Calculated properties

Crystal  Space group  Case  Method  Remark  Result
Ta3Ga2B2  Immm  -  r2SCAN+SOC  -  mean atomic volume 13.1 Å3/atom
CaMnSi₂O₆  R-3  -  LC-ωPBE  -  maximum atom-resolved spin moment 4.494 μ_B
Pt₃B₂  R-3c  -  r2SCAN meta-GGA  -  mean atomic volume 12.3 Å3/atom
Nb2PtNi  I4/mmm  -  WC  -  calculated band gap 0.00 eV
In₂LuAlS₆  R3  constrained to the Y₂LuAlS₆ lattice  HSE06 hybrid DFT  -  calculated band gap 2.18 eV
TiPd₂  Immm  -  DFT (PBEsol)  without LO-TO splitting  highest optical phonon frequency at Γ 209 cm⁻¹
TiZr2  I4/mmm  on the lattice of HfZr2  r2SCAN meta-GGA  -  average nearest-neighbor distance 3.092 angstrom; average distance from the Ti site to its 12 nearest neighbors 3.125 angstrom
Ti2HfZn  I4/mmm  -  rev-vdW-DF2  doubtful: it includes the strain energy of another functional's geometry  ΔH_f -0.08 eV per atom